Simulation summary

NiGa$_{2}$S$_{4}$ [C2] by r²SCAN → nearest-neighbour bond length d(Ni–S) 2.27 Å, nearest-neighbour bond length d(Ga–S) 2.28 Å
Cr$_{6}$GaAl [Pm$\bar{3}$] by r²SCAN → closest Cr–Cr contact distance 2.43 Å, nearest-neighbour bond length d(Cr–Al) 2.72 Å, nearest-neighbour bond length d(Cr–Ga) 2.72 Å
h-YMnO$_{3}$ [P6$_{3}$cm] by r2SCAN+U → nearest-neighbour bond length d(Mn–O) 1.87 Å, nearest-neighbour bond length d(Y–O) 2.27 Å
WP$_{4}$O$_{12}$ [C2/c] by r2SCAN+U → nearest-neighbour bond length d(P–O) 1.45 Å, nearest-neighbour bond length d(W–O) 1.97 Å
Ra$_{2}$Au [Pnnm] by r²SCAN → nearest-neighbour bond length d(Ra–Au) 3.38 Å
Sr$_{2}$UNpS$_{6}$ [P2$_{1}$/c] by r2SCAN+rVV10 → nearest-neighbour bond length d(Np–S) 2.67 Å, nearest-neighbour bond length d(U–S) 2.68 Å, nearest-neighbour bond length d(Sr–S) 2.97 Å
Tl4Dy3BiS8 [R-3m] by r2SCAN+rVV10 → nearest-neighbour bond length d(Dy–S) 2.75 Å, nearest-neighbour bond length d(Bi–S) 2.81 Å, nearest-neighbour bond length d(Tl–S) 3.16 Å
SrZr$_{4}$N$_{6}$ [Cmcm] by r²SCAN → nearest-neighbour bond length d(Zr–N) 2.02 Å, nearest-neighbour bond length d(Sr–N) 2.49 Å
KGaPaCl$_{6}$ [P$\bar{3}$1c] by r2SCAN+rVV10 → nearest-neighbour bond length d(Pa–Cl) 2.65 Å, nearest-neighbour bond length d(Ga–Cl) 2.97 Å, nearest-neighbour bond length d(K–Cl) 3.11 Å
Hf$_{2}$ON$_{2}$ [P1] by r²SCAN → nearest-neighbour bond length d(Hf–N) 2.03 Å, nearest-neighbour bond length d(Hf–O) 2.07 Å
AcOs$_{2}$Si$_{2}$ [I4/mmm] by r²SCAN → nearest-neighbour bond length d(Os–Si) 2.39 Å, nearest-neighbour bond length d(Ac–Os) 3.37 Å
UTl2Cl5F [Cm, No. 8] by r2SCAN+rVV10 → nearest-neighbour bond length d(U–F) 2.07 Å, nearest-neighbour bond length d(U–Cl) 2.58 Å, nearest-neighbour bond length d(Tl–F) 2.95 Å, nearest-neighbour bond length d(Tl–Cl) 3.18 Å